Q: What does r2SCAN+rVV10 give for KLi2SbCl6 (R-3)?
A: The computed SOC-corrected minimum direct gap is 3.51 eV.

Q: What does r²SCAN give for Ag3Sb3O6(PO4)2 (P21/c)?
A: The computed SOC-corrected minimum direct gap is 1.15 eV.

Task: estimate the r2SCAN+rVV10 result for RaPoO3 (P21/m).
Answer: computed SOC-corrected minimum direct gap 2.18 eV

Q: What does r2SCAN+rVV10 give for C6H8AgIN2 (No. 2)?
A: The computed SOC-corrected minimum direct gap is 2.53 eV.

Q: What does r²SCAN give for Na2CuAuF8 (P-1)?
A: The computed SOC-corrected minimum direct gap is 1.38 eV.

Q: What does r2SCAN+rVV10 give for In6IBr5 (No. 12)?
A: The computed SOC-corrected minimum direct gap is 0.82 eV.

Task: estimate the r2SCAN+rVV10 result for KHg2AuCl8 (P-1).
Answer: computed SOC-corrected minimum direct gap 1.88 eV

Q: What does r2SCAN+rVV10 give for K2Na3TlI6 (No. 12)?
A: The computed SOC-corrected minimum direct gap is 3.38 eV.

Q: What does r²SCAN give for PtSnTe (No. 198)?
A: The computed SOC-corrected minimum direct gap is 0.41 eV.

Task: estimate the r2SCAN+rVV10 result for K2Bi2SnS6 (No. 12).
Answer: computed SOC-corrected minimum direct gap 1.47 eV

Task: estimate the r2SCAN+rVV10 result for Pb4As2S6ICl (Pmn21).
Answer: computed SOC-corrected minimum direct gap 1.84 eV

Task: estimate the r2SCAN+rVV10 result for LuAuS2 (No. 194).
Answer: computed SOC-corrected minimum direct gap 1.78 eV

Q: What does r2SCAN+rVV10 give for Na3BaSr2BiAs2 (Amm2)?
A: The computed SOC-corrected minimum direct gap is 0.88 eV.

Q: What does r²SCAN give for KBeAcF6 (No. 11)?
A: The computed SOC-corrected minimum direct gap is 7.77 eV.

Task: estimate the r2SCAN+rVV10 result for K3InSb2 (Ibam).
Answer: computed SOC-corrected minimum direct gap 1.06 eV

Q: What does r²SCAN give for Mg2SbH (P21/m)?
A: The computed SOC-corrected minimum direct gap is 2.11 eV.